Computed values

unpassivated germanium (100) in the p(2×2) tilted-dimer structure, surface Ge atom (bonded to 3 Ge, and to N of the adsorbate; 0.6 Å below the adsorbate-free surface's top heavy atom) beside intact adsorbed pyridine, coverage = 0.78/nm2 by r²SCAN ΔSCF on r²SCAN+rVV10 geometries (remark: a 3p hole stands in for the 3d one) -> core-level Ge 3d5/2 binding energy (from the vacuum level of the adsorbate-free surface, calibrated to one measured line) 34.16 eV, core-level Ge 3d5/2 binding-energy shift (relative to the substrate's own line) 0.36 eV, initial-state part of the Ge 3d5/2 shift (relative to the substrate's own line) 0.22 eV, final-state (screening) part of the Ge 3d5/2 shift (relative to the substrate's own line) 0.14 eV
Si0.5Ge0.5(100), with OH on each dimer's Si and H on its Ge, on alternate sides of the row, surface Ge atom (bonded to 2 Si and Ge, and to O of the adsorbate; 3.0 Å below the adsorbate-free surface's top heavy atom) beside reacted MoO2Cl2 (split into Cl2MoO (on Ge and H) and O (on Ge and Si)), coverage 0.82 per nm² by HSE06 ΔSCF on r²SCAN+rVV10 geometries (remark: its lab check passed, but had no case like this; one random arrangement of the alloy; a 3p hole stands in for the 3d one; other products may be lower) -> core-level Ge 3d5/2 binding energy (from the vacuum level of the adsorbate-free surface, calibrated to one measured line) 34.24 eV, core-level Ge 3d5/2 binding-energy shift (relative to the substrate's own line) 0.81 eV
clean rutile GeO2(110), surface Ge atom (bonded to 6 O; 1.1 Å below the surface's top heavy atom; one of 6 alike) by HSE06 ΔSCF on r²SCAN+rVV10 geometries (remark: its lab check passed, but had no case like this; a 3p hole stands in for the 3d one) -> core-level Ge 3d5/2 binding energy (from the vacuum level, calibrated to one measured line) 37.99 eV, core-level Ge 3d5/2 binding-energy shift (relative to the substrate's own line) -0.76 eV
gaseous digermane (Ge2H6), Ge atom (bonded to 3 H and Ge; one of 2 alike), molecule in vacuo by RPBE ΔSCF on r²SCAN+rVV10 geometries (remark: a 3p hole stands in for the 3d one) -> core-level Ge 3d5/2 binding energy (from the vacuum level, calibrated to one measured line) 36.36 eV, core-level Ge 3d5/2 binding-energy shift (relative to Ge bonded to 4 H in gaseous GeH4) -0.49 eV
gaseous bis(1-dimethylamino-2-methyl-2-propoxo)germanium (Ge(dmamp)2), Ge atom (bonded to 2 O and N), molecule in vacuo by PBEsol ΔSCF on r²SCAN+rVV10 geometries (remark: a 3p hole stands in for the 3d one) -> core-level Ge 3d5/2 binding energy (from the vacuum level, calibrated to one measured line) 34.72 eV, core-level Ge 3d5/2 binding-energy shift (relative to Ge bonded to 4 H in gaseous GeH4) -2.13 eV
bare, unpassivated (0001) surface of the α polymorph of Al2O3, Ge atom (in Cl3Ge; bonded to 3 Cl, and to O of the surface) of reacted GeCl4 (split into Cl3Ge (on Al and O) and Cl (on Al)), coverage = 0.73/nm2 by r²SCAN ΔSCF on r²SCAN+rVV10 geometries (remark: its lab check passed, but had no case like this; a 3p hole stands in for the 3d one; other products may be lower; less sure, as electrons probably drifted into a level that the hole pulls down) -> core-level Ge 3d5/2 binding energy (from the vacuum level of the adsorbate-free surface, calibrated to one measured line) 38.11 eV
α-cristobalite SiO2(101) slab with single (Q3) silanols at a coverage of 4.9 nm⁻², Ge atom (in F3Ge; bonded to 3 F, and to O of the surface) of reacted GeF4 (split into F3GeHO (with OH from the slab, with no bond to the surface) and F (on Si)), coverage = 0.61/nm2 by PBEsol ΔSCF on r²SCAN+rVV10 geometries (remark: its lab check passed, but had no case like this; a 3p hole stands in for the 3d one; other products may be lower) -> core-level Ge 3d5/2 binding energy (from the vacuum level of the adsorbate-free surface, calibrated to one measured line) 39.06 eV
bare Ir(111) slab, Ge atom (in Cl3Ge; bonded to 3 Cl, and to Ir of the surface) of reacted GeCl4 (split into Cl3Ge (on Ir) and Cl (on Ir)), coverage = 0.98/nm2 by RPBE ΔSCF on r²SCAN+rVV10 geometries (remark: its lab check passed, but had no case like this; a 3p hole stands in for the 3d one; other products may be lower) -> core-level Ge 3d5/2 binding energy (from the Fermi level, calibrated to one measured line) 30.49 eV
Ru(0001), with a quarter layer of O in hcp hollows (2×2), Ge atom (in GeH3; bonded to 3 H, and to 3 Ru of the surface) of reacted GeH4 (split into GeH3 (on Ru) and H (on Ru)), coverage 0.99 per nm² by r²SCAN ΔSCF on r²SCAN+rVV10 geometries (remark: its lab check passed, but had no case like this; a 3p hole stands in for the 3d one; other products may be lower) -> core-level Ge 3d5/2 binding energy (from the Fermi level, calibrated to one measured line) 29.20 eV